Relaxed structures from a DFT study of the etch step *MoOCl + *Cl → MoOCl2(g) (the Mo is an adatom, and takes Cl from the terrace) on Mo(110) with 0.9 Cl per nm² on its terrace

They can include metastable forms and reference structures, such as a clean host or a free molecule. Learned potentials proposed many of the starting structures, and made any amorphous part.

A slab (Cl2Mo65O), relaxed in r2SCAN+rVV10 with the first 32 atoms held:
68
Lattice="10.8912 0 0 -3.6304 10.2683 0 0 0 22.5" pbc="T T F"
Mo 0.908 1.284 6
Mo 3.63 1.284 6
Mo 6.353 1.284 6
Mo 9.076 1.284 6
Mo 0 3.851 6
Mo 2.723 3.851 6
Mo 5.446 3.851 6
Mo 8.168 3.851 6
Mo -0.908 6.418 6
Mo 1.815 6.418 6
Mo 4.538 6.418 6
Mo 7.261 6.418 6
Mo -1.815 8.985 6
Mo 0.908 8.985 6
Mo 3.63 8.985 6
Mo 6.353 8.985 6
Mo 0 0 8.223
Mo 2.723 0 8.223
Mo 5.446 0 8.223
Mo 8.168 0 8.223
Mo -0.908 2.567 8.223
Mo 1.815 2.567 8.223
Mo 4.538 2.567 8.223
Mo 7.261 2.567 8.223
Mo -1.815 5.134 8.223
Mo 0.908 5.134 8.223
Mo 3.63 5.134 8.223
Mo 6.353 5.134 8.223
Mo -2.723 7.701 8.223
Mo 0 7.701 8.223
Mo 2.723 7.701 8.223
Mo 5.446 7.701 8.223
Mo 3.609 1.264 10.441
Mo 6.337 1.266 10.431
Mo 5.431 3.834 10.439
Mo -0.9 6.432 10.436
Mo 4.519 6.417 10.438
Mo 7.29 6.464 10.408
Mo 0.9 1.315 10.458
Mo 9.082 1.29 10.458
Mo 2.727 3.844 10.481
Mo -0.02 3.858 10.467
Mo 8.168 3.869 10.453
Mo 1.825 6.408 10.457
Mo -1.821 9.001 10.477
Mo 0.911 8.977 10.454
Mo 3.633 8.978 10.454
Mo 6.356 8.995 10.465
Mo 6.336 5.212 12.52
Mo 2.745 0.001 12.559
Mo 5.441 0.002 12.586
Mo 8.105 0.01 12.581
Mo 10.852 0.028 12.63
Mo 4.579 2.538 12.635
Mo 1.764 2.585 12.599
Mo 0.886 5.143 12.57
Mo -2.66 7.641 12.606
Mo -0.009 7.697 12.582
Mo 2.749 7.667 12.598
Mo 5.401 7.756 12.633
Mo -0.865 2.509 12.651
Mo 7.275 2.525 12.668
Mo 3.587 5.135 12.749
Mo 9.042 5.15 12.653
O 3.924 3.788 14.232
Mo 5.906 3.848 14.399
Cl 6.939 8.584 14.529
Cl 8.585 3.544 14.682

A slab (Cl2Mo65O), relaxed in r2SCAN+rVV10 with the first 32 atoms held:
68
Lattice="10.8912 0 0 -3.6304 10.2683 0 0 0 22.5" pbc="T T F"
Mo 0.908 1.284 6
Mo 3.63 1.284 6
Mo 6.353 1.284 6
Mo 9.076 1.284 6
Mo 0 3.851 6
Mo 2.723 3.851 6
Mo 5.446 3.851 6
Mo 8.168 3.851 6
Mo -0.908 6.418 6
Mo 1.815 6.418 6
Mo 4.538 6.418 6
Mo 7.261 6.418 6
Mo -1.815 8.985 6
Mo 0.908 8.985 6
Mo 3.63 8.985 6
Mo 6.353 8.985 6
Mo 0 0 8.223
Mo 2.723 0 8.223
Mo 5.446 0 8.223
Mo 8.168 0 8.223
Mo -0.908 2.567 8.223
Mo 1.815 2.567 8.223
Mo 4.538 2.567 8.223
Mo 7.261 2.567 8.223
Mo -1.815 5.134 8.223
Mo 0.908 5.134 8.223
Mo 3.63 5.134 8.223
Mo 6.353 5.134 8.223
Mo -2.723 7.701 8.223
Mo 0 7.701 8.223
Mo 2.723 7.701 8.223
Mo 5.446 7.701 8.223
Mo 3.619 1.257 10.441
Mo 2.712 3.83 10.43
Mo 5.435 3.831 10.439
Mo 8.175 3.832 10.438
Mo 7.295 6.461 10.408
Mo 6.364 8.996 10.436
Mo 0.899 1.284 10.454
Mo 6.346 1.285 10.482
Mo 9.063 1.29 10.457
Mo -0.006 3.851 10.454
Mo -0.899 6.424 10.465
Mo 1.82 6.425 10.458
Mo 4.555 6.423 10.453
Mo -1.798 8.984 10.476
Mo 0.939 8.988 10.457
Mo 3.644 8.968 10.467
Mo 6.432 5.143 12.521
Mo 2.716 0.02 12.559
Mo 1.819 2.563 12.586
Mo 4.496 2.596 12.634
Mo 9.943 2.58 12.598
Mo -1.749 5.11 12.633
Mo 0.938 5.078 12.581
Mo 0.038 7.674 12.63
Mo 8.091 7.74 12.606
Mo 1.851 10.227 12.599
Mo 4.554 10.251 12.569
Mo 7.26 10.259 12.583
Mo 7.278 2.527 12.749
Mo 3.586 5.134 12.668
Mo 2.654 7.723 12.651
Mo 5.471 7.674 12.653
O 5.894 2.391 14.23
Mo 5.289 4.281 14.399
Cl -1.48 6.836 14.529
Cl 4.111 6.707 14.682

A slab (Cl2Mo65O), relaxed in r2SCAN+rVV10 with the first 32 atoms held:
68
Lattice="10.8912 0 0 -3.6304 10.2683 0 0 0 22.5" pbc="T T F"
Mo 0.908 1.284 6
Mo 3.63 1.284 6
Mo 6.353 1.284 6
Mo 9.076 1.284 6
Mo 0 3.851 6
Mo 2.723 3.851 6
Mo 5.446 3.851 6
Mo 8.168 3.851 6
Mo -0.908 6.418 6
Mo 1.815 6.418 6
Mo 4.538 6.418 6
Mo 7.261 6.418 6
Mo -1.815 8.985 6
Mo 0.908 8.985 6
Mo 3.63 8.985 6
Mo 6.353 8.985 6
Mo 0 0 8.223
Mo 2.723 0 8.223
Mo 5.446 0 8.223
Mo 8.168 0 8.223
Mo -0.908 2.567 8.223
Mo 1.815 2.567 8.223
Mo 4.538 2.567 8.223
Mo 7.261 2.567 8.223
Mo -1.815 5.134 8.223
Mo 0.908 5.134 8.223
Mo 3.63 5.134 8.223
Mo 6.353 5.134 8.223
Mo -2.723 7.701 8.223
Mo 0 7.701 8.223
Mo 2.723 7.701 8.223
Mo 5.446 7.701 8.223
Mo 3.631 1.272 10.449
Mo 9.051 1.274 10.445
Mo 2.701 3.82 10.433
Mo 8.178 3.835 10.447
Mo -0.894 6.419 10.446
Mo 1.817 6.443 10.443
Mo 7.286 6.461 10.404
Mo 6.364 8.997 10.444
Mo 0.894 1.287 10.473
Mo 6.343 1.291 10.485
Mo -0.003 3.846 10.459
Mo 5.418 3.83 10.454
Mo 4.556 6.429 10.455
Mo -1.8 8.999 10.46
Mo 0.917 8.987 10.46
Mo 3.65 8.973 10.477
Mo 6.475 5.138 12.528
Mo 2.722 0.015 12.579
Mo 1.893 2.507 12.616
Mo 9.913 2.574 12.629
Mo 0.826 5.149 12.62
Mo -1.809 5.172 12.603
Mo 3.529 5.164 12.6
Mo -2.722 7.697 12.553
Mo 0.03 7.681 12.598
Mo 1.838 10.235 12.577
Mo 4.551 10.238 12.584
Mo 7.235 10.211 12.578
Mo 7.336 2.514 12.692
Mo 4.495 2.686 12.728
Mo 2.67 7.722 12.665
Mo 5.414 7.654 12.714
O 4.067 6.705 13.981
Mo 5.119 4.851 14.409
Cl 0.557 3.438 14.518
Cl 5.868 2.56 14.888

A slab (Cl2Mo65O), relaxed in r2SCAN+rVV10 with the first 32 atoms held:
68
Lattice="10.8912 0 0 -3.6304 10.2683 0 0 0 22.5" pbc="T T F"
Mo 0.908 1.284 6
Mo 3.63 1.284 6
Mo 6.353 1.284 6
Mo 9.076 1.284 6
Mo 0 3.851 6
Mo 2.723 3.851 6
Mo 5.446 3.851 6
Mo 8.168 3.851 6
Mo -0.908 6.418 6
Mo 1.815 6.418 6
Mo 4.538 6.418 6
Mo 7.261 6.418 6
Mo -1.815 8.985 6
Mo 0.908 8.985 6
Mo 3.63 8.985 6
Mo 6.353 8.985 6
Mo 0 0 8.223
Mo 2.723 0 8.223
Mo 5.446 0 8.223
Mo 8.168 0 8.223
Mo -0.908 2.567 8.223
Mo 1.815 2.567 8.223
Mo 4.538 2.567 8.223
Mo 7.261 2.567 8.223
Mo -1.815 5.134 8.223
Mo 0.908 5.134 8.223
Mo 3.63 5.134 8.223
Mo 6.353 5.134 8.223
Mo -2.723 7.701 8.223
Mo 0 7.701 8.223
Mo 2.723 7.701 8.223
Mo 5.446 7.701 8.223
Mo 3.628 1.283 10.449
Mo -0.02 3.828 10.439
Mo 8.151 3.842 10.434
Mo 0.913 9.003 10.43
Mo 3.664 9.011 10.421
Mo 6.376 8.977 10.443
Mo 0.915 1.271 10.454
Mo 6.346 1.29 10.454
Mo 9.081 1.282 10.463
Mo 2.708 3.846 10.451
Mo 5.432 3.858 10.46
Mo -0.9 6.406 10.47
Mo 1.806 6.411 10.465
Mo 4.541 6.429 10.464
Mo 7.263 6.421 10.463
Mo -1.8 8.971 10.469
Mo 8.172 0.008 12.545
Mo 5.426 0.019 12.588
Mo -0.888 2.545 12.555
Mo 1.83 2.542 12.599
Mo 4.536 2.601 12.59
Mo 7.257 2.565 12.588
Mo 6.451 5.076 12.578
Mo 9.051 5.136 12.626
Mo 8.083 7.731 12.594
Mo 2.714 7.815 12.558
Mo -0.901 10.235 12.591
Mo 7.266 10.24 12.594
Mo 0.915 5.042 12.657
Mo 3.636 5.136 12.702
Mo 0.037 7.678 12.714
Mo 5.44 7.659 12.684
O 3.985 6.834 13.942
Mo 1.991 6.419 14.465
Cl -0.508 6.05 14.651
Cl 2.274 6.376 16.761

A slab (Cl2Mo65O), relaxed in r2SCAN+rVV10 with the first 32 atoms held:
68
Lattice="10.8912 0 0 -3.6304 10.2683 0 0 0 22.5" pbc="T T F"
Mo 0.908 1.284 6
Mo 3.63 1.284 6
Mo 6.353 1.284 6
Mo 9.076 1.284 6
Mo 0 3.851 6
Mo 2.723 3.851 6
Mo 5.446 3.851 6
Mo 8.168 3.851 6
Mo -0.908 6.418 6
Mo 1.815 6.418 6
Mo 4.538 6.418 6
Mo 7.261 6.418 6
Mo -1.815 8.985 6
Mo 0.908 8.985 6
Mo 3.63 8.985 6
Mo 6.353 8.985 6
Mo 0 0 8.223
Mo 2.723 0 8.223
Mo 5.446 0 8.223
Mo 8.168 0 8.223
Mo -0.908 2.567 8.223
Mo 1.815 2.567 8.223
Mo 4.538 2.567 8.223
Mo 7.261 2.567 8.223
Mo -1.815 5.134 8.223
Mo 0.908 5.134 8.223
Mo 3.63 5.134 8.223
Mo 6.353 5.134 8.223
Mo -2.723 7.701 8.223
Mo 0 7.701 8.223
Mo 2.723 7.701 8.223
Mo 5.446 7.701 8.223
Mo 3.623 1.244 10.413
Mo 2.714 3.855 10.439
Mo -0.891 6.423 10.442
Mo 7.29 6.429 10.432
Mo 0.919 8.973 10.447
Mo 0.901 1.291 10.454
Mo 6.345 1.271 10.466
Mo 9.075 1.286 10.459
Mo -0.002 3.862 10.456
Mo 5.445 3.862 10.462
Mo 8.172 3.857 10.459
Mo 1.827 6.412 10.467
Mo 4.551 6.413 10.467
Mo -1.816 8.982 10.463
Mo 3.618 8.983 10.468
Mo 6.349 8.982 10.45
Mo -0.896 10.257 12.55
Mo -0.887 2.518 12.581
Mo 1.794 2.569 12.593
Mo 4.424 2.562 12.557
Mo 0.885 5.141 12.572
Mo 9.082 5.095 12.621
Mo 6.33 5.158 12.647
Mo 0.02 7.72 12.589
Mo 5.46 7.705 12.589
Mo 8.17 7.691 12.553
Mo 2.707 7.771 12.582
Mo 4.627 10.229 12.58
Mo -3.618 10.259 12.612
Mo 5.479 0.053 12.691
Mo 7.317 2.495 12.697
Mo 3.635 5.138 12.768
O 5.787 1.811 13.967
Mo 5.171 3.829 14.47
Cl 7.728 4.253 14.766
Cl 3.524 5.322 15.325

A slab (Cl2Mo65O), relaxed in r2SCAN+rVV10 with the first 32 atoms held:
68
Lattice="10.8912 0 0 -3.6304 10.2683 0 0 0 22.5" pbc="T T F"
Mo 0.908 1.284 6
Mo 3.63 1.284 6
Mo 6.353 1.284 6
Mo 9.076 1.284 6
Mo 0 3.851 6
Mo 2.723 3.851 6
Mo 5.446 3.851 6
Mo 8.168 3.851 6
Mo -0.908 6.418 6
Mo 1.815 6.418 6
Mo 4.538 6.418 6
Mo 7.261 6.418 6
Mo -1.815 8.985 6
Mo 0.908 8.985 6
Mo 3.63 8.985 6
Mo 6.353 8.985 6
Mo 0 0 8.223
Mo 2.723 0 8.223
Mo 5.446 0 8.223
Mo 8.168 0 8.223
Mo -0.908 2.567 8.223
Mo 1.815 2.567 8.223
Mo 4.538 2.567 8.223
Mo 7.261 2.567 8.223
Mo -1.815 5.134 8.223
Mo 0.908 5.134 8.223
Mo 3.63 5.134 8.223
Mo 6.353 5.134 8.223
Mo -2.723 7.701 8.223
Mo 0 7.701 8.223
Mo 2.723 7.701 8.223
Mo 5.446 7.701 8.223
Mo 9.073 1.296 10.442
Mo -0.013 3.849 10.442
Mo 2.698 3.843 10.428
Mo 5.431 3.849 10.445
Mo 7.257 6.432 10.446
Mo 0.905 8.987 10.444
Mo 6.352 9.011 10.428
Mo 0.908 1.283 10.461
Mo 3.636 1.283 10.453
Mo 6.364 1.282 10.454
Mo 8.154 3.861 10.457
Mo -0.903 6.408 10.454
Mo 1.819 6.412 10.468
Mo 4.553 6.407 10.485
Mo -1.813 8.98 10.453
Mo 3.637 8.983 10.469
Mo 0.006 0.005 12.558
Mo 2.724 -0.001 12.6
Mo 5.404 0.007 12.577
Mo 8.153 0.008 12.623
Mo 7.278 2.527 12.581
Mo -0.909 2.568 12.58
Mo 1.811 2.559 12.558
Mo 4.53 2.567 12.579
Mo -1.772 5.131 12.581
Mo 0.896 5.147 12.623
Mo 3.632 5.067 12.644
Mo -2.725 7.708 12.579
Mo -0.019 7.738 12.577
Mo 5.509 7.721 12.644
Mo 2.645 7.758 12.632
Mo 6.423 5.085 12.768
Mo 4.924 6.142 14.576
O 6.395 5.101 14.822
Cl 2.359 5.9 14.765
Cl 4.286 8.639 14.761
